Compound & Space group & System & Theory & CBM energy above the H⁺/H₂ level at pH 7 (HSE06) [eV] & Depth of the valence band edge below the water oxidation level at pH 7 with the HSE06 hybrid functional [eV] & Limiting margin by which the HSE06 band edges straddle the water redox potentials at pH 7 [eV] \\
\hline
TlBO3 & R-3c & (10-14) surface, against: water & band alignment (HSE06, as a correction to r2SCAN) & -1.60 & 2.70 & -1.60 \\